Calculated properties

Formula & Space group & System & Functional & Remark & Result \\
\hline
CaPdSeO6 & P312 & - & HSE & - & calculated bandgap energy 3.56 eV \\
Zr5Te4 & I4/m & Bi substituting for Zr (12-fold site), 1 in 15 & r²SCAN & - & density of states within about 0.4 eV of the Fermi energy 0.552 states/eV per atom \\
NbWS3Se & - & neutral S-on-Se antisite in a sheet, 36-atom cell & rMS-RPBEl & doubtful & E$_{vac}$ − E$_{F}$ 5.76 eV \\
NbRhAs$_{2}$ & Pnma & - & MACE-MPA-0 (machine-learned potential) & - & formation energy per atom -0.55 eV/atom \\